Within r²SCAN, a Zn atom (bonded to 4 O at 1.92 to 2.13 Å) (the higher in coupling of 2 such) in amorphous oxide with a metal composition of In:Ga:Zn = 2:1:3 (melt-quench model no. 2, without defects) (remark: such values missed their lab check; a learned potential made the glass) is found to have a ⁶⁷Zn NQCC (C_Q) of 22.0 MHz and an electric field gradient asymmetry parameter of 0.75.

Within scalar-relativistic LDA, a free pair of neutral arsenic and rhenium atoms (lowest electronic state found, classical scattering, repulsive part of the potential, vs. center-of-mass energy) (remark: not checked against measurements) is found to have an elastic momentum-transfer cross section Qm at 100 eV of 4.64 Å², an elastic momentum-transfer cross section Qm at 300 eV of 3.00 Å², an elastic momentum-transfer cross section Qm at 1000 eV of 1.70 Å² and an elastic momentum-transfer cross section Qm at 3000 eV of 0.957 Å².

Within HISS + one-dimensional multiphonon theory with HSE06 coupling, a vacancy of Si in diamond cubic Si (Fd-3m) (net spin 1 μB at charge -1 and 0 μB at charge -2) (remark: the spin is unsure; one vibration describes it poorly; such values missed their lab check badly, and real capture can be far faster) is found to have an electron-capture cross section of the -1 charge state at 300 K, direct multiphonon process of 3.1e-18 cm².

Within r²SCAN, an O atom (bonded to 3 In and 1 Zn; 3.09 Å from the defect) at an O vacancy (charge +2; the missing O was bonded to 3 In and 1 Zn; nearest metals In at 2.4 Å, In at 2.6 Å, Zn at 2.6 Å, In at 2.7 Å and In at 3.3 Å) in amorphous oxide with a metal composition of In:Ga:Zn = 4:1:1 (remark: such values missed their lab check; a learned potential made the glass) is found to have a nuclear quadrupole coupling constant C_Q of ¹⁷O of 4.22 MHz and an electric field gradient asymmetry parameter of 0.68.

EtCOOH adsorbed on bare RuAl(110) (coverage 1.00 per nm², intact) was studied in rev-vdW-DF2 (remark: the same calculation in r2SCAN+rVV10 missed its lab check), where its Ead (negative values indicate attraction to the surface) equals -0.94 eV.

Within r²SCAN, an O atom (bonded to 1 In and 2 Ga at 1.87 to 2.27 Å) in amorphous InGaZnO4 generated with a cooling rate of 270 K/ps (melt-quench model no. 2, without defects) (remark: such values missed their lab check; a learned potential made the glass) is found to have a nuclear quadrupole coupling constant C_Q of ¹⁷O of 3.59 MHz and an electric field gradient asymmetry parameter of 0.54.

Within ωB97M-V/SMD//B3LYP-D4, Si nitride Si-N bond cleavage by HF2⁻ (Si(NHSiH3)2(OH)-NHSiH3 cluster, aqueous phase) (3 additional explicit water molecules, 1 M etchant, associative mechanism) (remark: this method missed its lab check; ωB97M-V's Si-N barriers are far below those from measured etch rates) is found to have an activation free energy at 25 °C (largest rise from the reactants or any earlier minimum) of 53.8 kJ mol⁻¹, a per-bond log10 TST rate (rate in s⁻¹) for 1 M etchant at T = 25 °C of 3.4 and a log10 of the bimolecular Eyring rate constant per bond (L mol⁻¹ s⁻¹, 25 °C, dilute limit) of 3.4.

Within r²SCAN, the 12 O atoms (those within 4 Å of the defect) at an O vacancy (charge 0; the missing O was bonded to 4 In; nearest metals In at 2.2 Å, In at 2.2 Å, In at 2.4 Å, In at 2.4 Å and In at 3.1 Å) in amorphous oxide with a metal composition of In:Ga:Zn = 4:2:3 (remark: not checked against measurements; a learned potential made the glass) is found to have an average O 1s XPS binding-energy shift (initial-state approximation, referenced to the same atoms without the defect) of 0.06 eV.

The Sn-H pair (Sn_{Hf}–H_{i}) in baddeleyite-type HfO2 (in the q = -1 charge state) was studied in r²SCAN, where its q_Bader(O) for one atom 0.4 Å from the defect center equals -1.32 e, its q_Bader(Hf) for one atom 2.0 Å from the defect center equals 2.60 e, its q_Bader(Hf) for one atom 2.1 Å from the defect center equals 2.63 e, its q_Bader(O) for one atom 2.4 Å from the defect center equals -1.30 e, its average partial charge from Bader analysis of 2 oxygen atoms 2.5 Å away from the defect center equals -1.34 e and its q_Bader(O) for one atom 2.8 Å from the defect center equals -1.35 e.

Within PBEsol on rescaled r2SCAN geometries, a free-standing [100] nanowire (d = 1.2 nm) of cubic CoSi2 (Fm-3m, cubic) (48-atom Co16Si32 repeat unit) (remark: this method missed its lab check on elements' work functions) is found to have a work function of 4.61 eV.

the reaction CH3OH* → CH2OH* + H* on Al/Rh-terminated RhAl(110) was studied in rev-vdW-DF2, where its r(C···H) of the scissile bond in the transition structure equals 1.57 Å, its magnitude of the TS imaginary frequency with the slab atoms held fixed equals 938 cm⁻¹, its q_Bader(ads) at the TS equals -0.27 e and its zero-point energy correction to the forward activation energy equals -0.16 eV.

Within PBE0-D3(BJ)/SMD//B3LYP-D4, the aqueous cleavage of the Si-N bond of Si(NHSiH3)(NH2)2-NH2 (a cluster model of silicon nitride) by HF (3 further explicit waters, etchant at 1 mol/L, associative path) (remark: this method missed its lab check) is found to have a Gibbs free energy of the reactant complex relative to the separated reactants at 25 °C of -6.1 kJ mol⁻¹, a relative Gibbs energy of TS1 (Si-F formation, 25 °C, separated reactants taken as zero) of 13.4 kJ mol⁻¹, a ΔG(INT) vs. separated reactants (adduct, 25 °C) of -46.8 kJ mol⁻¹, a ΔG(isolated reactants → transition state 2) for cleavage of the Si–N bond at 25 °C of -26.5 kJ mol⁻¹ and a G(product complex) − G(separated reactants) at 25 °C of -93.0 kJ mol⁻¹.

Within rev-vdW-DF2, a 4-atom Ni cluster on bare GaN(10-10) (lowest form found, unreacted with the surface) (remark: the same calculation in r2SCAN+rVV10 missed its lab check; the program warned about an electronic state) is found to have a per-atom atomization energy of the supported cluster, to free atoms and the bare surface of 3.68 eV.

Within PBEsol + Boltzmann transport with a constant relaxation time, NiAs-type PtBi (P63/mmc) (r2SCAN structure) (remark: the same calculation in r2SCAN missed its lab check on Hall coefficients for a constant mean free path) is found to have an ordinary low-field Hall coefficient RH for B ∥ a at 295 K (negative for electrons) of -0.785 ×10⁻¹⁰ m³/C, an ordinary Hall coefficient R0 in the low-field limit (T = 295 K, H ∥ c, negative for electrons) of -0.822 ×10⁻¹⁰ m³/C and a direction-averaged ordinary low-field Hall coefficient RH at 295 K (negative for electrons) of -0.797 ×10⁻¹⁰ m³/C.

the transition state of the gas-phase ligand exchange TiCl4 + Si2H6 → TiHCl3 + SiH3SiH2Cl (singlet path) was studied in ωB97X-D3(BJ), where its breaking Ti–Cl bond length equals 2.36 Å, its Mayer bond order of the breaking Ti–Cl bond equals 0.70, its breaking Si–H bond length equals 1.67 Å, its Mayer bond order of the breaking Si–H bond equals 0.40, its incipient Ti–H bond distance equals 1.77 Å and its Mayer bond order of the forming Ti-H bond equals 0.51.

a vacuum-separated ZrO2 (001) slab containing 3 cation planes and constructed from the non-centrosymmetric orthorhombic structure (space group Pca2_1) (P along [001], double-sided H2O adsorption (2 per face) with 1 H⁺ removed at P+ and re-adsorbed at P−, all per 27 Å² cell) was studied in r2SCAN+rVV10 (remark: not checked against measurements), where its σ_surf along the 5.06 Å cell vector (tension-positive convention) equals 0.08 N/m, its diagonal component of the surface stress tensor perpendicular to the 5.06 Å lattice vector (tension taken as positive) equals -1.16 N/m and its unsigned shear surface stress along the cell's 5.06 Å side equals 1.02 N/m.